First-principles data

Ti5In2Sn (I4/mmm) by optB88-vdW -> N(E) within ~0.2 eV of E_F 1.076 states/eV per atom
BaZnBiSb (I4/mmm) by r2SCAN -> formation energy per atom -0.71 eV per atom
CaHgAs (C2/m) by HISS (remark: doubtful) -> computed minimum direct band gap 1.333 eV
WTiSi2C4 (P3m1), P3m1 site ordering, fraction of unlike pairs = 30% by PET-OMAD-S (machine-learned potential) -> K_0 203 GPa